LiVIrGa (F-43m) by r²SCAN shifted to the HSE06 gap => optical absorption coefficient for vertical transitions at a wavelength of 589 nm 89 per μm, maximum theoretical PV efficiency for a 0.5-micrometer-thick absorber (direct absorption only) 26.9 %